Simulation summary

At the r2SCAN meta-GGA level, vacancy-assisted Bi migration in Mo3Al (space group Pm-3n, No. 223) (Mo-site substitutional–vacancy pair, vacancy also on the Mo site) shows a Bi magnetic moment at the saddle point of 0 μ_B, a relaxation volume ΔV_rel at the transition state of 9.6 Å^3, a shortest Bi–Mo separation in the transition-state geometry of 2.62 Å and a shortest Bi–Al separation in the transition-state geometry of 3.11 Å.
At the r2SCAN meta-GGA level, vacancy-assisted Bi migration in niobium trialuminide (space group I4/mmm, No. 139) (Al-site substitutional–vacancy pair, vacancy also on the Al site) shows a Bi magnetic moment in the lowest-energy configuration of 0 μ_B, a ground-state relaxation volume of 6.9 Å^3, a d_min(Bi-Al) in the lowest-energy configuration of 2.79 Å and a d_min(Bi-Nb) in the lowest-energy configuration of 2.86 Å.